Calculated properties

Task: estimate the r2SCAN+rVV10//rev-vdW-DF2 result for the reaction Ru(chd)* → Ru(cyclo[CH2CHCHCHCHCH])* + H* on Ru(10-15) precovered with 13.3 O per nm² (1.35 nm² cell, chd: 1,3-cyclohexadiene) (remark: this method puts whole depositions too far uphill; the layer rearranges into a higher form than its reference, and a lower one may exist; the search may have missed a lower arrangement of the layer).
Answer: reaction energy at infinite separation of the adsorbed species 0.56 eV

Task: estimate the optB86b-vdW result for a parallel bilayer of CdCl2 on HfSe2 midway between AbC AbC and AbC BcA stacking (sites lettered from the bottom, anions in capitals, strained to a common lattice) (remark: not checked against measurements).
Answer: electrostatic potential difference (vacuum above minus vacuum below) 49.4 mV

Task: estimate the r2SCAN ΔSCF on r2SCAN+rVV10 geometries result for a Si atom (in C4H12NSi; bonded to N and 2 C, and to O of the surface) of reacted SiMe2(NMe2)2 (split into C4H12NSi (on Ga and O) and C2H6N (on Ga)) on bare β-Ga2O3 (010) surface (coverage = 0.73/nm2) (remark: its lab check passed, but had no case like this; the surface is metastable, as it has a lower form; other products may be lower).
Answer: Si 2p3/2 binding energy (referenced to the vacuum level of the adsorbate-free surface, calibrated to one measured line) 107.68 eV

Q: What does LAK on r2SCAN geometries give for 4H-SiC (space group P6₃mc) in which S replaces 6.25% of the C atoms (3.0×10²¹ cm⁻³) (uncharged dopants in a regular array, each on a hexagonal site next to 4 silicon atoms, r2SCAN lattice as before doping, 3m symmetry at the dopant, SOC ignored) (remark: not checked against measurements; the structure may be peculiar to so small a cell; another form is close in energy, and other methods may prefer it; one dopant per cell can't show mixed charge states)?
A: The host-band free-carrier count per dopant is 0.00.